DFT results

| Crystal | Symmetry | Case | Functional | Remark | Result |
|---|---|---|---|---|---|
| shorted metal-ferroelectric-metal structure of Pca2_1 HfO2(111) with N-terminated MoN(0001) as top and bottom electrodes | - | 6 cation planes thick, NiAs-type MoN strained to fit the film, abrupt single-domain model, polarization counted from cubic fluorite, at the interface that the polarization points toward | r2SCAN+rVV10 | not checked against measurements; the electrode is strained by up to 5.9%; an electrode reconstructed | distance from the film's outermost cations to the electrode's first plane 2.16 Å; buckling of the electrode's first plane 0.18 Å; Bader charge of the nearer half of the electrode -3.43 e/nm²; mean Bader charge of the film's outermost O -1.06 e; greatest height of the film's O beyond its outermost cations 0.91 Å |
| the aqueous equilibrium [GeF2(OH)4]²⁻ + HF ⇌ [GeF3(OH)3]²⁻ + H2O | - | - | ωB97M-V/SMD//B3LYP-D4 with 12 explicit outer waters plus a DLPNO-CCSD(T) correction found without them | not checked against measurements, and ωB97M-V/SMD's mean absolute error on binding constants is 1.8 log units | log10 of the equilibrium constant at 25 °C 6.6 |
| α-quartz SiO2 | P3221 | As on Si's site next to Ge on Si's site, charge 0, spin 1/2, about C1 symmetry, nucleus: O with 1 Si at 1.63 Å and 1 As at 1.73 Å, 1.73 Å from the atom with the most spin | PBEsol on HSE06 geometries | this charge is never the stable one | isotropic ¹⁷O hyperfine coupling a -29.4 MHz; axial ¹⁷O hyperfine coupling b (A∥ = a + 2b) -6.12 MHz; quadrupole coupling eQVzz/h of ¹⁷O -7.38 MHz; net spin on the atom (in its Voronoi cell) 0.034 electrons |
| rutile TiO2 with 2 Pb for Ti and 2 O vacancies in 8 formula units | - | lowest arrangement found, stress-free, space group Cm, the ideal rutile cell's axes a ≤ b, single domain at 0 K and fixed strain | DFT (LDA) | the same calculation in r2SCAN+rVV10 missed its lab check; the rutile cell is probably only metastable; the rutile cell is partly reconstructed; the cell is polar, so this may be a frozen ferroelectric's response; undoped rutile TiO2 comes out much too soft | permittivity between fields of ±1 MV/cm (along b) 60.6; polarization induced by 1 MV/cm (along b, in the stiffer sense) 5.23 μC/cm²; energy density stored at 1 MV/cm (along b, in the stiffer sense) 2.60 J/cm³; polarization induced by 1 MV/cm (along b, in the softer sense) 5.32 μC/cm²; energy density stored at 1 MV/cm (along b, in the softer sense) 2.67 J/cm³ |
| Zn in place of one Rh atom 0.7 Å below the stepped Rh(211) surface | - | - | rev-vdW-DF2 | this method missed its lab check on pure metals | substitution energy (Zn taken from solid Zn, Rh returned to solid Rh) -1.12 eV; segregation energy (from the like site 4.5 Å deep, negative if this site is favored) -0.82 eV |
| indium gallium oxide (amorphous, 1 In per 5 Ga) | - | O atom (bonded to 3 Ga; 3.47 Å from the defect) at an O vacancy holding one H (charge +1; as H on metal; the missing O was bonded to 3 Ga; nearest metals Ga at 2.0 Å, Ga at 2.2 Å, Ga at 2.7 Å, Ga at 3.0 Å and Ga at 3.3 Å) | LAK on r2SCAN geometries | such values missed their lab check; a learned potential made the glass; includes a lasting rearrangement of the glass | quadrupole coupling C_Q of ¹⁷O 4.89 MHz |
| clean (111) facet of Cu | - | reaction [Cl]* + Hf(NMe2)4 → NMe2* + [Cl]Hf(NMe2)3 (Hf(NMe2)4 = tetrakis(dimethylamido)hafnium) at a full inhibitor layer of trichloro(propyl)silane (bound by Si(nPr)Cl3 → SiC3H7Cl2* + Cl*; 2.0 per nm²), at a gas pressure of 10 Pa, in a 1.48 nm² simulation cell | transition-state theory on r2SCAN+rVV10 | not checked against measurements; from a constrained structure, not a true saddle; with estimated vibrations | log10 of the prefactor of the reaction from the adsorbed state in s⁻¹ (250 °C) 9.9; log10 of the rate constant of the reaction from the adsorbed state in s⁻¹ (250 °C) 0.0 |
| restructured a-Si3N4 with NH2 and NH groups after substituting Br for 0.9 NH2 groups per nm² | - | reaction NH2(surface) + 1/2 Br2(g) → Br(surface) + 1/2 N2(g) + H2(g), 1.16 nm² slab cell | rev-vdW-DF2//r2SCAN+rVV10 | not checked against measurements; its edge-sharing tetrahedra may be unusually reactive; one patch of a glass that a learned potential made | mean reaction energy (from zero up to this coverage) -0.09 eV |